[LC-ωPBE-D3(BJ)/SMD//B3LYP-D4 with no outer waters] aqueous conversion of [Cu(C5H7O2)(H2O)] (distorted T-shaped, singlet, ligand bound by 2 carbonyl O) to [Cu(C5H7O2)(H2O)2] (tetrahedral, singlet, ligand bound by 2 carbonyl O), balanced by liquid water; ligand, in any protonation state: acetylacetonate (remark: not checked against measurements): ΔG⦵ at 25 °C = 16.1 kJ mol⁻¹
[transition-state theory on HSE06-D3(BJ)//r²SCAN+rVV10] OH-terminated amorphous SiO₂ (4.1 OH/nm²), reaction O-H* + SiH3(NSi2H6) → O-SiH3* + disilazane (first ligand exchange), surface supercell of 1.45 nm² (remark: r2SCAN+rVV10 missed its lab check on barriers; one patch of a glass that a learned potential made): log10 of the rate coefficient in s⁻¹ for crossing the barrier out of the adsorbed state at 300 °C = 5.5, log10 of the rate coefficient in s⁻¹ for crossing the barrier out of the adsorbed state at 400 °C = 6.3
[r²SCAN+rVV10 with PBEsol's Born charges and ε∞] perovskite BaTiO3, (110) film at +2% biaxial strain, space group Cm, pseudocubic axes a ≤ b, single domain at 0 K and fixed strain (remark: this method missed its lab check; the cell is polar, so this may be a frozen ferroelectric's response; r2SCAN+rVV10 missed a lab check of how strain shifts anatase's soft mode): out-of-plane induced polarization at 1 MV/cm (softer sense) = 3.60 μC/cm², energy-storage density W at 1 MV/cm normal to the film in the softer sense = 1.80 J/cm³
[ωB97M-V//r²SCAN+rVV10] hydroxylated monoclinic ZrO2(-111), with 4.5 bridging OH per nm², reaction O-H* + (O)2Zr(C5H5)(NMe2)* → (O)3Zr(C5H5)* + HNMe2 (later ligand exchange; following O-H* + ZrCp(NMe2)3 → O-Zr(C5H5)(NMe2)2* + HNMe2 and then O-H* + O-Zr(C5H5)(NMe2)2* → (O)2Zr(C5H5)(NMe2)* + HNMe2; the grafted Zr is bonded to three O of the surface), 1.33 nm² cell (remark: not checked against measurements): reaction energy ΔE_r to the isolated products = 1.62 eV, energy of reaction to the adsorbed products (desorption not included) = 0.46 eV, energy cost of desorbing the gaseous product from the surface = 1.16 eV
[r2SCAN] cubic nickel monoaluminide (space group #221), freestanding 1.29 nm thick membrane with (100) surface orientation, made, 9-atomic-layer slab, Al termination on both surfaces, ordered N overlayer adsorbed on the upper one at a coverage of 6.1 atoms/nm²: adsorbate height h_N measured from the film's topmost atom = 0.51 Å, smallest N adatom–Al nearest-neighbour separation = 2.09 Å, smallest N adatom–Ni nearest-neighbour separation = 2.11 Å
[optB88-vdW//rev-vdW-DF2] reaction MoO2(CH3C(O)CHC(CH2)O)(acac)* → MoO2(acac)* + CH3C(O)CHC(CH2)O* on Mo(321), acac: acetylacetonate (remark: the same calculation in rev-vdW-DF2 missed its lab check; the barrier may be far too high, as the path may not begin at the reactant's lowest pose; an earlier saddle may be higher): transition-state energy relative to the adsorbed reactant = 0.54 eV
[r2SCAN] monoclinic HfO2 (space group P21/c), N on O's site next to a vacancy of O, charge +1, on the O site with 3 Hf at 2.04 to 2.14 Å and the O site with 4 Hf at 2.14 to 2.25 Å: avg. Bader charge (2 O sites, 3.0 Å from defect center) = -1.33 e, net atomic charge from Bader analysis for one Hf atom 3.2 Å from the center of the defect = 2.63 e, net atomic charge from Bader analysis for one O atom 3.3 Å from the center of the defect = -1.35 e, net atomic charge from Bader analysis for one Hf atom 3.3 Å from the center of the defect = 2.59 e, net atomic charge from Bader analysis for one O atom 3.4 Å from the center of the defect = -1.30 e, net atomic charge from Bader analysis for one O atom 3.9 Å from the center of the defect = -1.34 e
[HSE06 on r²SCAN geometries] amorphous In-Ga oxide (In:Ga = 1:5), In atom (with a share of the trapped electrons; neighbours O at 2.12, 2.17, 2.17 and 2.21 Å; nearest metal In at 2.84 Å; 3.59 Å from the defect) at interstitial H (charge -1; as a hydroxyl; nearest metals Ga at 2.6 Å, Ga at 2.6 Å, In at 2.8 Å, Ga at 3.1 Å and Ga at 3.1 Å) (remark: such values missed their lab check, which had only other elements; a learned potential made the glass; metals trap two of the electrons, and in HSE06 such forms are almost never as stable as charge +1): ¹¹⁵In quadrupolar coupling constant C_Q = 237 MHz, η_Q = 0.47